Calculations on monoclinic Cu$_2$NiO$_3$ [C2/c] with r²SCAN+U yield a calculated minimum vertical gap between the valence and conduction bands of 0.91 eV.
With r²SCAN, we obtain for Ni7Ge [Fm-3m] a total magnetic moment per atom of 0.47 μB/atom.
Calculations on orthorhombic LaVO$_4$ [Cmcm] with r²SCAN yield a ρ of 4.68 g/cm3 and an energy of cohesion of 6.58 eV atom⁻¹.
Calculations on triclinic CaSbAs$_2$ [P$\bar{1}$] with r²SCAN+rVV10 yield a ρ of 5.14 g/cm3, an E$_{hull}$ (compound itself excluded from the hull) of 45 meV per atom, an energy of cohesion of 3.40 eV atom⁻¹ and a Fermi-level density of states of 0.03 per eV per atom.
Calculations on tetragonal LuPd$_2$ [P4$_1$2$_1$2] with the learned potential PET-MAD, at its own relaxed structure and not DFT's yield a MLIP-relaxed volume of 18.31 Å^3/atom, a MLIP formation energy (MLIP-relaxed structures) of -0.816 eV atom⁻¹ and a MLIP energy above competing phases (MLIP-relaxed structures) of 157 meV per atom.
Calculations on monoclinic HgGaTeSeI [Cm] with r²SCAN+rVV10 yield a heat of formation of -0.36 eV atom⁻¹.
Calculations on NaTlRhMo2O3(PO4)3 [P21/m] with r²SCANh yield a heat of formation of -2.05 eV atom⁻¹.
With r²SCAN+rVV10, we obtain for trigonal Ge$_2$TaSe$_4$ [P3m1] a total magnetic moment per atom of 0.00 μB/atom.